Simulation summary

Ti2HfZrO8 [C222, #21]
functional: MACE-MPA-0 (machine-learned potential)
energy of mixing from ZrTi3O8 and ZrHf3O8 in the C222 structure: 12.97 meV/atom